Formula & Symmetry & Functional & Result \\
\hline
Sr$_2$Pd$_2$Pt & C2/c & r2SCAN meta-GGA & principal component of the electric field gradient at the platinum site -16.7 ×10²¹ V/m²; electric field gradient asymmetry η at the platinum nucleus 0.13 \\
CrPd$_6$Au$_2$ & P4$_2$/mnm & r2SCAN meta-GGA & principal component of the electric field gradient at the gold site -5.24 ×10²¹ V/m²; electric field gradient asymmetry η at the gold nucleus 0.26 \\
ZrRhAuZn & I-4m2 & r2SCAN meta-GGA & principal component of the electric field gradient at the gold site -3.09 ×10²¹ V/m²; electric field gradient asymmetry η at the gold nucleus 0.00; absolute value of eQV_zz/h at the gold nucleus 40.9 MHz; highest NQR transition frequency for Au 20.5 MHz \\
LaScIr$_2$Ga$_2$ & P$\bar{3}$m1 & r2SCAN meta-GGA & principal component of the electric field gradient at the iridium site 29.8 ×10²¹ V/m²; electric field gradient asymmetry η at the iridium nucleus 0.00; absolute value of eQV_zz/h at the iridium nucleus 588 MHz; highest NQR transition frequency for Ir 294 MHz \\
IrZn$_2$ & I4/mmm & r2SCAN meta-GGA & principal component of the electric field gradient at the iridium site 3.36 ×10²¹ V/m²; electric field gradient asymmetry η at the iridium nucleus 0.00; absolute value of eQV_zz/h at the iridium nucleus 66.3 MHz; highest NQR transition frequency for Ir 33.1 MHz \\
Sr$_2$Pt$_2$Sn & C2/c & r2SCAN meta-GGA & principal component of the electric field gradient at the platinum site 31.1 ×10²¹ V/m²; electric field gradient asymmetry η at the platinum nucleus 0.48 \\
LaPdAu & Cmcm & r2SCAN meta-GGA & principal component of the electric field gradient at the lanthanum site 0.68 ×10²¹ V/m²; electric field gradient asymmetry η at the lanthanum nucleus 0.94; absolute value of eQV_zz/h at the lanthanum nucleus 3.37 MHz; highest NQR transition frequency for La 0.654 MHz \\
pyrochlore Hg$_2$Ni$_2$OF$_6$ & - & r2SCAN+U & principal component of the electric field gradient at the mercury site -28.7 ×10²¹ V/m²; electric field gradient asymmetry η at the mercury nucleus 0.00; absolute value of eQV_zz/h at the mercury nucleus 269 MHz; highest NQR transition frequency for Hg 134 MHz; principal component of the electric field gradient at the nickel site 0.161 ×10²¹ V/m²; electric field gradient asymmetry η at the nickel nucleus 0.31 \\
GdAu & Cmcm & r2SCAN meta-GGA & principal component of the electric field gradient at the gold site 19.0 ×10²¹ V/m²; electric field gradient asymmetry η at the gold nucleus 0.15 \\
PdAuSe$_4$ & C2/m & r2SCAN meta-GGA & principal component of the electric field gradient at the gold site -18.3 ×10²¹ V/m²; electric field gradient asymmetry η at the gold nucleus 0.05; absolute value of eQV_zz/h at the gold nucleus 242 MHz; highest NQR transition frequency for Au 121 MHz \\
IrIn$_6$Ge$_2$ & P$\bar{6}$2m & r2SCAN meta-GGA & principal component of the electric field gradient at the iridium site 7.84 ×10²¹ V/m²; electric field gradient asymmetry η at the iridium nucleus 0.00; absolute value of eQV_zz/h at the iridium nucleus 155 MHz; highest NQR transition frequency for Ir 77.3 MHz \\
CaScAu$_2$Si$_2$ & P$\bar{6}$m2 & r2SCAN meta-GGA & principal component of the electric field gradient at the gold site 31.0 ×10²¹ V/m² \\
Y$_5$AgAu$_2$ & I4/mcm & r2SCAN meta-GGA & principal component of the electric field gradient at the gold site 21.4 ×10²¹ V/m²; electric field gradient asymmetry η at the gold nucleus 0.41; absolute value of eQV_zz/h at the gold nucleus 284 MHz; highest NQR transition frequency for Au 146 MHz \\
Ir3PtGa4 & P4/mmm & r2SCAN meta-GGA & principal component of the electric field gradient at the platinum site 8.96 ×10²¹ V/m²; electric field gradient asymmetry η at the platinum nucleus 0.00 \\
YAu2Zn3 & P6/mmm & r2SCAN meta-GGA & principal component of the electric field gradient at the gold site -10.2 ×10²¹ V/m²; electric field gradient asymmetry η at the gold nucleus 0.00; absolute value of eQV_zz/h at the gold nucleus 134 MHz; highest NQR transition frequency for Au 67.2 MHz \\
La2IrGa10 & I4/mmm & r2SCAN meta-GGA & principal component of the electric field gradient at the iridium site 5.39 ×10²¹ V/m²; electric field gradient asymmetry η at the iridium nucleus 0.00 \\
Sc$_3$NiPt$_2$ & P4/mmm & r2SCAN meta-GGA & principal component of the electric field gradient at the platinum site -3.16 ×10²¹ V/m²; electric field gradient asymmetry η at the platinum nucleus 0.00 \\
Sc$_2$Pt$_2$Si$_3$ & Cmcm & r2SCAN meta-GGA & principal component of the electric field gradient at the platinum site -13.3 ×10²¹ V/m²; electric field gradient asymmetry η at the platinum nucleus 0.03 \\
Ti2IrIn & P4/mmm & r2SCAN meta-GGA & principal component of the electric field gradient at the iridium site -4.68 ×10²¹ V/m²; electric field gradient asymmetry η at the iridium nucleus 0.00 \\
HgZnCoF$_6$ & P$\bar{3}$1c & r2SCAN+U & principal component of the electric field gradient at the mercury site -0.26 ×10²¹ V/m²; electric field gradient asymmetry η at the mercury nucleus 0.02; absolute value of eQV_zz/h at the mercury nucleus 2.42 MHz; highest NQR transition frequency for Hg 1.21 MHz \\
CaAu$_2$ & P6/mmm & r2SCAN meta-GGA & principal component of the electric field gradient at the gold site 24.4 ×10²¹ V/m²; electric field gradient asymmetry η at the gold nucleus 0.00; absolute value of eQV_zz/h at the gold nucleus 322 MHz; highest NQR transition frequency for Au 161 MHz \\
PdAuF6 & P-1 & r2SCAN meta-GGA & principal component of the electric field gradient at the gold site -30.2 ×10²¹ V/m²; electric field gradient asymmetry η at the gold nucleus 0.18; absolute value of eQV_zz/h at the gold nucleus 400 MHz; highest NQR transition frequency for Au 201 MHz \\
ScMnPdPt & Pmmm & r2SCAN meta-GGA & principal component of the electric field gradient at the platinum site -13.6 ×10²¹ V/m²; electric field gradient asymmetry η at the platinum nucleus 0.11 \\
EuIrSn$_2$ & Cmcm & r2SCAN meta-GGA & principal component of the electric field gradient at the iridium site -9.76 ×10²¹ V/m²; electric field gradient asymmetry η at the iridium nucleus 0.89 \\
HfTiAu & P4/nmm & r2SCAN meta-GGA & principal component of the electric field gradient at the hafnium site -3.67 ×10²¹ V/m²; absolute value of eQV_zz/h at the hafnium nucleus 299 MHz; highest NQR transition frequency for Hf 64.2 MHz \\
ordered Mg$_{0.5}$Zn$_{0.5}$Pt & P4/mmm & r2SCAN meta-GGA & principal component of the electric field gradient at the platinum site 19.3 ×10²¹ V/m²; electric field gradient asymmetry η at the platinum nucleus 0.00 \\
Mn$_2$PtSb$_6$ & P$\bar{3}$1m & r2SCAN meta-GGA & principal component of the electric field gradient at the platinum site -2.40 ×10²¹ V/m²; electric field gradient asymmetry η at the platinum nucleus 0.00 \\
Sc$_3$IrZn & Cmcm & r2SCAN meta-GGA & principal component of the electric field gradient at the iridium site 2.23 ×10²¹ V/m²; electric field gradient asymmetry η at the iridium nucleus 0.71; absolute value of eQV_zz/h at the iridium nucleus 44.0 MHz; highest NQR transition frequency for Ir 23.7 MHz \\
Y$_8$AuAs$_3$Te$_4$ & R$\bar{3}$m & r2SCAN+rVV10 & principal component of the electric field gradient at the gold site 5.18 ×10²¹ V/m²; electric field gradient asymmetry η at the gold nucleus 0.00; absolute value of eQV_zz/h at the gold nucleus 68.6 MHz; highest NQR transition frequency for Au 34.3 MHz \\
Sc$_5$Pt$_2$Au$_2$ & Cmce & r2SCAN meta-GGA & principal component of the electric field gradient at the platinum site 29.8 ×10²¹ V/m²; electric field gradient asymmetry η at the platinum nucleus 0.35; principal component of the electric field gradient at the gold site -18.4 ×10²¹ V/m²; electric field gradient asymmetry η at the gold nucleus 0.13; absolute value of eQV_zz/h at the gold nucleus 244 MHz; highest NQR transition frequency for Au 122 MHz \\
CaY$_5$In$_4$ & P4/mmm & r2SCAN meta-GGA & principal component of the electric field gradient at the calcium site 0.55 ×10²¹ V/m²; electric field gradient asymmetry η at the calcium nucleus 0.72; absolute value of eQV_zz/h at the calcium nucleus 0.545 MHz; highest NQR transition frequency for Ca 0.110 MHz \\
La$_6$CoAu$_2$ & P2$_1$/c & r2SCAN meta-GGA & principal component of the electric field gradient at the gold site 11.6 ×10²¹ V/m²; electric field gradient asymmetry η at the gold nucleus 0.84 \\